Computed values

Formula & Space group & Method & Reflectance at a wavelength of 450 nm [%] & Reflectance at a wavelength of 550 nm [%] & Reflectance at a wavelength of 633 nm [%] & Reflectance at a wavelength of 650 nm [%] \\
\hline
Ca$_2$TiPt$_4$Ge$_3$ & #115 & DFT-r2SCAN & 47 & 51 & 48 & 47 \\
Y$_3$Mg$_3$Ir$_2$Zn & #189 & DFT-r2SCAN & 57 & 59 & 62 & 63 \\
Nb2Pd8In & C2/m & DFT-r2SCAN & 55 & 56 & 57 & 57 \\
Fe6Si & R-3m & DFT-r2SCAN & 50 & 52 & 56 & 56 \\
ordered Hf$_{0.5}$Zr$_{0.5}$Zn & #123 & DFT-r2SCAN & 55 & 57 & 55 & 54 \\
PdInTiTe$_3$ & #11 & r²SCAN+rVV10 & 46 & 48 & 48 & 48 \\
Ba$_2$Pt$_4$AgGe$_3$ & #115 & DFT-r2SCAN & 42 & 53 & 50 & 50 \\
Ba$_3$Y$_3$ScSe$_8$ & #166 & r²SCAN+rVV10 & 18 & 13 & 11 & 10 \\
TiZn$_3$ & #194 & DFT-r2SCAN & 48 & 48 & 47 & 49 \\
LaSnOTe$_2$ & #129 & r²SCAN+rVV10 & 28 & 41 & 31 & 30 \\
Sc$_4$MgAgIn$_2$ & #166 & DFT-r2SCAN & 46 & 51 & 54 & 54 \\
In$_5$Ga$_6$ & #12 & DFT-r2SCAN & 87 & 86 & 86 & 86 \\
Ba2Pt3CuGa4 & P-4m2 & DFT-r2SCAN & 49 & 62 & 61 & 62 \\
Ta$_2$Nb & #164 & DFT-r2SCAN & 46 & 43 & 52 & 56 \\
ordered Hf$_{0.5}$Zr$_{0.375}$Ti$_{0.125}$ & #25 & DFT-r2SCAN & 55 & 60 & 60 & 60 \\
Rh$_3$Te$_2$ & #11 & DFT-r2SCAN & 54 & 57 & 59 & 59 \\